Simulation summary

With optB88-vdW, we obtain for BiMnTe3 (C2/m) a magnetization M of 0.00 μ_B/atom.

Calculations on CuO11V4 (Cm) with r²SCAN yield a magnetization M of 0.06 μ_B/atom.

With PBE, we obtain for Ag2GaTe4V (I-4) a magnetization M of 0.25 μ_B/atom.

With PBE, we obtain for YFeCo3C (P6/mmm) a magnetization M of 0.65 μ_B/atom.

With r²SCAN, we obtain for FeMn5Sn2 (Amm2) (P = 15 GPa) a magnetization M of 1.43 μ_B/atom.

With PBE, we obtain for CoAg2Al5 (P-3m1) (+1.6% uniaxial strain along [0001], other dimensions held) a magnetization M of 0.08 μ_B/atom.

In experiments on FePd3 (Cu3Au type (L1_2), Pm-3m), the saturation moment per atom is 0.975 μB. Calculations on FePd3 (I4/mmm) with PBEsol yield a magnetization M of 1.01 μ_B/atom.

With r²SCAN, we obtain for Co2SiO4 (P21/c) a magnetization M of 0.00 μ_B/atom.

With r²SCAN, we obtain for Cs3Ni2O4 (F222) a magnetization M of 0.03 μ_B/atom.

Calculations on Ag12GdNi (Fm-3c) with PBE+U yield a magnetization M of 0.55 μ_B/atom.

With LDA, we obtain for Fe2NiRu (P4/mmm) (P = 15 GPa) a magnetization M of 1.13 μ_B/atom.

Calculations on Co2Mn3Ni7 (P2/m) (under biaxial strain of -1.6% in the (001) plane) with PBEsol yield a magnetization M of 1.08 μ_B/atom.

Calculations on CdMnTe2 (P-3m1) with r²SCAN yield a magnetization M of 1.25 μ_B/atom.

With r²SCAN, we obtain for K2ZnMnF7 (Imma) a magnetization M of 0.36 μ_B/atom.

Calculations on Au3Pd2Pt2Rh (P2/m) (-3% biaxial (001) strain at constant perpendicular cell length) with PBE (remark: doubtful) yield a magnetization M of 0.00 μ_B/atom.

Calculations on Co3Sn2 (R-3m) (+4.5% biaxial (0001) strain at constant perpendicular cell length) with r²SCAN yield a magnetization M of 0.89 μ_B/atom.